Within GGA-PBEsol, CaMgNi₂H₆ [Fm-3m, cubic] is found to have a resistivity ρ at 300 K of 6.0 μΩ cm. Within r2SCAN+rVV10, CoSn₃F₃ [Pm-3m, cubic] is found to have a magnetization M of 0.00 Bohr magnetons per atom.